compound, space group, system, functional, remark, result
monoclinic Cs2AuGaH6, "Cm, monoclinic", -, rev-vdW-DF2, doubtful: it includes the strain energy of another functional's geometry, ΔE_f -0.22 eV atom⁻¹
tetragonal W2IrCu, "I4/mmm, tetragonal", -, AM05, -, mean density of states in a window of roughly ±0.2 eV centred on E_F 1.071 states/eV per atom; Fermi-surface average of v_F 3.241 10⁵ m/s
Ba2WO5, C2/c, -, DFT-r2SCAN, -, volume 16.4 Å³/atom
SrAgF4, I4/mcm, on the lattice of CaAgF4, DFT-HSE06, -, mean density of states in a window of roughly ±0.4 eV centred on E_F 0.446 states/eV per atom
cubic TiRuTe, "F-43m, cubic", -, DFT-HSE06, -, theoretical band gap 1.69 eV
SrCdS2O8, R-3, on the lattice of SrMgS2O8, DFT-PBEsol, -, softest optical mode frequency at q = 0 (negative if unstable) 89.06 cm^-1; mean clamped-ion dielectric constant 3.107; long-wavelength refractive index n_∞ averaged over polarisation directions 1.763; birefringence (n_e − n_o) -0.013
Zn2SSe, P-4m2, -, DFT-HSE06, -, theoretical band gap 2.68 eV
tetragonal AlGaTe5, "I-4, tetragonal", -, DD-RSH-CAM, -, theoretical band gap 1.81 eV
Y2SnS, R-3m, on the lattice of Y2GeS, DFT-HSE06, -, mean density of states in a window of roughly ±0.2 eV centred on E_F 0.335 states/eV per atom; Fermi-surface average of v_F 5.066 10⁵ m/s
tetragonal HfPd5Al, "P4/mmm, tetragonal", -, SevenNet-0 (machine-learned potential), -, single-crystal elastic constant C44 54.19 GPa; polycrystalline Poisson's ratio ν (Hill average) 0.380; longitudinal sound velocity v_l (polycrystalline) 4.522 km s⁻¹; S-wave velocity of the polycrystalline material 1.989 km s⁻¹; Debye temperature from elastic wave velocities 262.5 K
rhombohedral ScInN2, "R3m, rhombohedral", uniaxially strained by -0.75% along [0001], DFT-HSE06, -, theoretical lowest direct band-gap energy E_dir 2.319 eV
monoclinic AlIn2GaO4F4, "Cm, monoclinic", -, HISS+SOC, -, theoretical band gap 4.86 eV
Xe, P63/mmc, at 1.5 GPa, r²SCAN+D3(BJ), -, volume 48.8 Å³/atom
Ta4WMoAg2, Amm2, on the lattice of Ta4WMoRu2, DFT-PBEsol, -, bulk resistivity at room temperature 42.9 uOhm cm
cubic Ra2ZrSnO6, "Fm-3m, cubic", -, MS0, -, ΔE_f -2.91 eV atom⁻¹
orthorhombic Rb3Na2I5, "Immm, orthorhombic", -, DFT-PBEsol, -, harmonic average of the effective mass of holes over crystal directions 1.041 m_e; modulus of rigidity (Hill average) 6.34 GPa; Hill-averaged Young's modulus 16.38 GPa; polycrystalline Poisson's ratio ν (Hill average) 0.293; longitudinal sound velocity v_l (polycrystalline) 2.361 km s⁻¹